DFT results

Compound & Symmetry & Case & Functional & Remark & Result \\
\hline
monoclinic hafnium(IV) oxide & P2$_{1}$/c, no. 14 & $\mathrm{Ag_{Hf}}$ & r²SCAN with HSE06 band edges & less sure for a partly filled d or f shell; a charge may not be stable; the host's gap may be too narrow & ε(+/0) − E$_{v}$ 1.09 eV; donor ionization energy (+/0) 4.59 eV; acceptor ionization energy (0/-) 1.12 eV; E$_{c}$ − ε(0/-) 4.57 eV \\
Aurivillius-phase strontium bismuth tantalum oxide & Cmc2$_{1}$, no. 36 & $\mathrm{N_{O}}$, Wyckoff 8b site, 1-fold coordinated by Ta, mean neighbour distance 1.89 Å & r²SCAN with HSE06 band edges & an unsure finite-size correction; the host's gap is unsure; this method missed its lab check & ε(5+/3+) − E$_{v}$ 1.87 eV; E$_{c}$ − ε(5+/3+) 1.89 eV \\
triclinic ordered GeSe$_{0.75}$S$_{0.25}$ & P$\bar{1}$, no. 2 & $\mathrm{Au_{Ge}}$, ordered alloy, Wyckoff position 2i with 1 S and 2 Se neighbors at an average distance of 2.53 Å & DD-RSH-CAM & spin-orbit coupling matters here, and is left out; may be too deep; less sure for a partly filled d or f shell; a charge may not be stable; this method missed its lab check & ε(-/3-) − E$_{v}$ 1.24 eV; E$_{c}$ − ε(-/3-) 0.18 eV \\
diamond cubic elemental silicon & Fd$\bar{3}$m, no. 227 & $\mathrm{B_{Si}}$–$\mathrm{Fe_{i}}$ center, μ$_{tot}$(q = +1) = 4 μB, μ$_{tot}$(q = 0) = 3 μB & HISS & this method missed its lab check & ε(+/0) − E$_{v}$ 0.21 eV; donor ionization energy (+/0) 1.21 eV \\
C & Fd-3m & vacancy of C next to a vacancy of C, net spin 1 μB at charge +1 and 2 μB at charge 0 & hybrid DFT (HSE06) & the spin is unsure & ε(+/0) − E$_{v}$ 0.99 eV; donor ionization energy (+/0) 4.30 eV \\
cubic aluminium arsenide & - & $\mathrm{Re_{Al}}$ & hybrid DFT (HSE06) & spin-orbit coupling matters here, and is left out; less sure for a partly filled d or f shell; a charge may not be stable & ε(2+/+) − E$_{v}$ 0.21 eV; E$_{c}$ − ε(2+/+) 1.88 eV; acceptor ionization energy (0/-) 1.98 eV; E$_{c}$ − ε(0/-) 0.11 eV \\
monoclinic ordered Sc$_{0.125}$Al$_{0.875}$N & Cm, no. 8 & $\mathrm{Si_{i}}$, atomically ordered alloy & DD-RSH-CAM & a lower state may be missing; this method missed its lab check & ε(2+/0) − E$_{v}$ 4.19 eV; E$_{c}$ − ε(2+/0) 1.82 eV \\
monoclinic ZrO2 & P21/c & Sr on Zr's site, net spin 0 μB at charge 0 and 1 μB at charge -1, in a metastable form at charge -1 & hybrid DFT (HSE06) & one charge is never the lowest (negative U) & acceptor ionization energy (0/-) 1.77 eV; E$_{c}$ − ε(0/-) 3.52 eV \\
zinc-blende indium monophosphide & F$\bar{4}$3m, no. 216 & $\mathrm{Ru_{In}}$, μ$_{tot}$(q = +1) = 0 μB, μ$_{tot}$(q = 0) = 1 μB & DD-r²SCAN & - & ε(+/0) − E$_{v}$ 0.87 eV; donor ionization energy (+/0) 0.61 eV \\
c-diindium trioxide & - & $\mathrm{C_{O}}$–$\mathrm{Ti_{In}}$ center, most stable geometry for each charge state & DFT (r2SCAN) & not checked against measurements & ε(2+/+) − E$_{v}$ 1.67 eV; linear pressure coefficient of ε(+2/+1) − E$_{VBM}$ -20 meV/GPa; pressure coefficient of the depth of the (+2/+1) charge transition level below the conduction band edge 54 meV/GPa \\
isolated Ga atom dissolved interstitially in an amorphous Si-rich SiN:H dielectric (H atomic fraction 13%) & - & averaged over the lowest-energy site in each cell & DFT (r2SCAN) & not checked against measurements; the glass is a bond-switching model; charge or spin leaves the guest in some cells; a charge between them is left out, as it didn't stay on the guest; inside a band & ε(3+/+) − E$_{v}$ -0.57 eV \\
monoclinic BiSbTe$_{3}$ & P2/m, no. 10 & $\mathrm{Re_{Sb}}$, atomically ordered alloy & DD-RSH-CAM & an unsure finite-size correction; spin-orbit coupling matters here, and is left out; less sure for a partly filled d or f shell; this method missed its lab check & ε(+/0) − E$_{v}$ 0.38 eV; donor ionization energy (+/0) 0.09 eV \\
zircon-type ZrSiO$_{4}$ & - & $\mathrm{La_{Zr}}$–$\mathrm{N_{O}}$ center, most stable geometry for each charge state & hybrid DFT (HSE06) & the pair may not be bound; not checked against measurements & ε(-/2-) − E$_{v}$ 2.92 eV; linear pressure coefficient of ε(-1/-2) − E$_{VBM}$ 11 meV/GPa; pressure coefficient of the depth of the (-1/-2) charge transition level below the conduction band edge 17 meV/GPa \\
α-calcium difluoride & - & $\mathrm{H_{i}}$, μ$_{tot}$(q = +1) = 0 μB, μ$_{tot}$(q = 0) = 1 μB & DFT (r2SCAN) & one charge is never the lowest (negative U); this method missed its lab check & ε(+/0) − E$_{v}$ 5.04 eV; donor ionization energy (+/0) 2.99 eV \\
cubic ordered Ga$_{0.75}$Al$_{0.25}$P & P$\bar{4}$3m, no. 215 & $\mathrm{Re_{Al}}$, atomically ordered alloy & hybrid DFT (HSE06) & spin-orbit coupling matters here, and is left out; less sure for a partly filled d or f shell; a charge may not be stable & ε(2+/+) − E$_{v}$ 0.05 eV; E$_{c}$ − ε(2+/+) 2.23 eV \\
hafnon (hafnium(IV) silicate) & - & $\mathrm{Ba_{Si}}$ & r²SCAN with HSE06 band edges + a polaron self-interaction correction & a charge may not be stable; the host's gap may be too narrow; the carriers probably lie mostly on the host's atoms & ε(-/2-) − E$_{v}$ 3.17 eV; E$_{c}$ − ε(-/2-) 4.07 eV \\
α-Al2O3 & R-3c & Ge on Al's site, net spin 1 μB at charge -2 and 0 μB at charge -3 & DD-r²SCAN & one charge is never the lowest (negative U) & ε(2-/3-) − E$_{v}$ 8.88 eV; E$_{c}$ − ε(2-/3-) 1.27 eV \\
B4 zinc monoxide & - & $\mathrm{Pt_{Zn}}$, total magnetic moment 0 μB for q = 0 and 1 μB for q = -1, metastable configuration at q = 0 & DD-r²SCAN & - & acceptor ionization energy (0/-) 2.57 eV; E$_{c}$ − ε(0/-) 0.78 eV \\
ferroelectric lithium metatantalate & R3c, no. 161 & $\mathrm{In_{Ta}}$ & DD-RSH-CAM & - & ε(3+/2+) − E$_{v}$ 1.92 eV; E$_{c}$ − ε(3+/2+) 4.62 eV; ε(2+/-) − E$_{v}$ 2.13 eV; E$_{c}$ − ε(2+/-) 4.41 eV \\
wurtzite gallium mononitride & P6$_{3}$mc, no. 186 & $\mathrm{Li_{Ga}}$–$\mathrm{Zn_{Ga}}$ center, μ$_{tot}$(q = +1) = 2 μB, μ$_{tot}$(q = 0) = 1 μB & DFT (r2SCAN) & the spin is unsure; this method missed its lab check & ε(+/0) − E$_{v}$ 0.07 eV; donor ionization energy (+/0) 2.30 eV \\
InGaZnO4 & P2/m & Sn on In's site next to Zn on Ga's site, with its cations ordered, on the In site with 6 O neighbours at a mean 2.19 Å, net spin 1 μB at charge +1 and 0 μB at charge 0 & DFT (r2SCAN) & one charge would lose its carrier to a band; this method missed its lab check & ε(+/0) − E$_{v}$ -0.05 eV; donor ionization energy (+/0) 1.85 eV \\
MgZn3Se4 & P-43m & Ta on Zn's site, an ordered alloy & r²SCAN with HSE06 band edges & spin-orbit coupling matters here, and is left out; less sure for a partly filled d or f shell; an unsure finite-size correction; the host's gap may be too narrow & ε(3+/2+) − E$_{v}$ 0.58 eV; E$_{c}$ − ε(3+/2+) 2.06 eV \\
I adatom on free-standing monolayer 2H-MoTe$_{2}$ & - & - & rev-vdW-DF2 & such values missed their lab check & ε(+/0) − E$_{v}$ -0.01 eV; donor ionization energy (+/0) 1.12 eV; ε(+1/0) vs. vacuum -5.09 eV; acceptor ionization energy (0/-) 0.51 eV; E$_{c}$ − ε(0/-) 0.60 eV; ε(0/-1) vs. vacuum -4.57 eV \\
cubic ordered Ga$_{0.875}$Al$_{0.125}$As & F$\bar{4}$3m, no. 216 & $\mathrm{Fe_{Al}}$, atomically ordered alloy & r²SCAN with HSE06 band edges & spin-orbit coupling matters here, and is left out; less sure for a partly filled d or f shell; this method missed its lab check & acceptor ionization energy (0/-) 0.73 eV; E$_{c}$ − ε(0/-) 0.76 eV \\